Crystal; Case; Theory; Remark; Result
C2H6* → C2H5* + H* on Mo(321); -; harmonic transition-state theory on RPBE//rev-vdW-DF2; the reactant is unbound in this method, so this means little; "log₁₀ of the forward rate constant kf (s⁻¹) at 200 °C 6.0; log₁₀ of the forward rate constant kf (s⁻¹) at 300 °C 7.0; log₁₀ of the forward rate constant kf (s⁻¹) at 400 °C 7.7"
the reaction AlCl2I* → AlCl2* + I* on Al-terminated γ-TiAl(110); -; harmonic transition-state theory on optB88-vdW//rev-vdW-DF2; "the same calculation in rev-vdW-DF2 missed its lab check on barriers; the saddle is mainly another motion than the bond's breaking"; "log₁₀ of the forward rate constant kf (s⁻¹) at 200 °C 11.5; log₁₀ of the forward rate constant kf (s⁻¹) at 300 °C 11.6; log₁₀ of the forward rate constant kf (s⁻¹) at 400 °C 11.8; log10 of the backward rate constant in site⁻¹ s⁻¹ at 300 °C and unit coverages 11.3; log₁₀ of the surface reaction probability per collision from the gas phase at 300 °C 0.0"
CH3CH2C(O)CHCHCHCH* → CH3CH2C(O)CHCHCHC* + H* on Ru(0001); -; harmonic transition-state theory on rev-vdW-DF2; this method missed its lab check on barriers; "log₁₀ of the forward rate constant kf (s⁻¹) at 200 °C 9.9; log₁₀ of the forward rate constant kf (s⁻¹) at 300 °C 10.4; log₁₀ of the forward rate constant kf (s⁻¹) at 400 °C 10.8; log10 of the backward rate constant in site⁻¹ s⁻¹ at 300 °C and unit coverages 6.8"
surface reaction NH_ads + O_ads → OH_ads + N_ads on Ir(211); -; harmonic transition-state theory on r2SCAN+rVV10//rev-vdW-DF2; the same calculation in rev-vdW-DF2 missed its lab check on barriers; "log10(kf/s⁻¹) at 200 °C, per site at unit coverages 2.3; log10(kf/s⁻¹) at 300 °C, per site at unit coverages 4.0; log10(kf/s⁻¹) at 400 °C, per site at unit coverages 5.3; log10 of the backward rate constant in site⁻¹ s⁻¹ at 300 °C and unit coverages 4.8"
C2H6(ads) → C2H5(ads) + H(ads) on Si-terminated C54-phase TiSi2(111); -; harmonic transition-state theory on RPBE//rev-vdW-DF2; the reactant is unbound in this method, so this means little; "log₁₀ of the forward rate constant kf (s⁻¹) at 200 °C -6.1; log₁₀ of the forward rate constant kf (s⁻¹) at 300 °C -3.2; log₁₀ of the forward rate constant kf (s⁻¹) at 400 °C -1.1"
the reaction CH3NCH2* → CH3NCH* + H* on Si-terminated ZrSi2(021) (axes c < a < b); -; harmonic transition-state theory on rev-vdW-DF2; this method missed its lab check on barriers; "log₁₀ of the forward rate constant kf (s⁻¹) at 200 °C 7.1; log₁₀ of the forward rate constant kf (s⁻¹) at 300 °C 8.2; log₁₀ of the forward rate constant kf (s⁻¹) at 400 °C 9.0; log10 of the backward rate constant in site⁻¹ s⁻¹ at 300 °C and unit coverages 3.8; log₁₀ of the surface reaction probability per collision from the gas phase at 300 °C 0.0"
CH2CHCH2O* → CH2CHCH2* + O* on Cu(111); -; harmonic transition-state theory on RPBE//rev-vdW-DF2; -; "log₁₀ of the forward rate constant kf (s⁻¹) at 200 °C 6.0; log₁₀ of the forward rate constant kf (s⁻¹) at 300 °C 7.3; log₁₀ of the forward rate constant kf (s⁻¹) at 400 °C 8.2; log10 of the backward rate constant in site⁻¹ s⁻¹ at 300 °C and unit coverages 8.9"
MoSi2(10-11) surface reaction SiH2OH* → SiHOH* + H* (hexagonal crystal structure, Si-terminated slab); -; harmonic transition-state theory on rev-vdW-DF2; "this method missed its lab check on barriers; the surface itself rearranges; no saddle was found on the path"; "log₁₀ of the forward rate constant kf (s⁻¹) at 200 °C 11.9; log₁₀ of the forward rate constant kf (s⁻¹) at 300 °C 12.4; log₁₀ of the forward rate constant kf (s⁻¹) at 400 °C 12.7"
reaction Rh(MeCp)(chd)* + H* → Rh(chd)* + MeCpH* on Rh(111); MeCpH: 1-methylcyclopentadiene, chd: 1,3-cyclohexadiene; harmonic transition-state theory on rev-vdW-DF2; "this method missed its lab check on barriers; the saddle is only one stage's, and another may be higher; DFT didn't follow the whole path; the saddle is mainly another motion than the bond's breaking"; "log10(kf/s⁻¹) at 200 °C, per site at unit coverages 2.0; log10(kf/s⁻¹) at 300 °C, per site at unit coverages 3.8; log10(kf/s⁻¹) at 400 °C, per site at unit coverages 5.1; log10 of the backward rate constant in site⁻¹ s⁻¹ at 300 °C and unit coverages -8.1"
the reaction Al(CH3)Cl2* → Al(CH3)Cl* + Cl* on Ni(111); -; harmonic transition-state theory on r2SCAN+rVV10//rev-vdW-DF2; "the same calculation in rev-vdW-DF2 missed its lab check on barriers; a bond is so stretched that an adsorbate may be little more than its pieces"; "log₁₀ of the forward rate constant kf (s⁻¹) at 200 °C 11.8; log₁₀ of the forward rate constant kf (s⁻¹) at 300 °C 11.9; log₁₀ of the forward rate constant kf (s⁻¹) at 400 °C 12.0"
SiCl2F2* dissociation to SiClF2* + Cl* over the Ru/Si-terminated CsCl-type RuSi(110) slab; -; harmonic transition-state theory on RPBE//rev-vdW-DF2; the reactant is unbound in this method, so this means little; "log₁₀ of the forward rate constant kf (s⁻¹) at 200 °C -0.3; log₁₀ of the forward rate constant kf (s⁻¹) at 300 °C 1.8; log₁₀ of the forward rate constant kf (s⁻¹) at 400 °C 3.2"
SiHF2_ad → SiHF_ad + F_ad on RhSi(011) (MnP-type, Si-terminated, axes b < a < c); -; harmonic transition-state theory on optB88-vdW//rev-vdW-DF2; the same calculation in rev-vdW-DF2 missed its lab check on barriers; "log₁₀ of the forward rate constant kf (s⁻¹) at 200 °C 10.3; log₁₀ of the forward rate constant kf (s⁻¹) at 300 °C 10.8; log₁₀ of the forward rate constant kf (s⁻¹) at 400 °C 11.1; log10 of the backward rate constant in site⁻¹ s⁻¹ at 300 °C and unit coverages 8.7"